First-principles data

Task: estimate the transition-state theory on optB88-vdW//r2SCAN+rVV10 (no better than guessing on published processes) result for the initial uptake of MoCl5 after the inhibitor ethanol (100 Pa; a layer with a one-molecule gap in each cell wherever it stays) on bare Mo(110) versus β-Si3N4(0001) with 6.0 OH and 6.0 NH per nm² (precursor at 10 Pa) (remark: r2SCAN+rVV10 missed its lab check on sticking probabilities; first steps on ideal surfaces, not a film's selectivity; the slab has a lower form; this approach missed its lab check on selectivity; uptake on Mo(110) is rough; uptake on hydroxylated Si3N4 may be too high).
Answer: log10 of the uptake rate on Mo(110) over that on hydroxylated Si3N4 at 400 °C 4.2 and log10 of the uptake rate on Mo(110) over that on hydroxylated Si3N4 at 550 °C 4.2